First-principles data

Compound	Case	Theory	Remark	Reaction energy (each species adsorbed separately) [eV]
*N₂O → *N₂ + *O on CH₂CHCH₂*-precovered Mo(110), 2.7 CH₂CHCH₂* nm⁻²	1.12 nm² cell	RPBE//rev-vdW-DF2	not checked against measurements; an adsorbed state may be short-lived; it may split as it lands	-3.02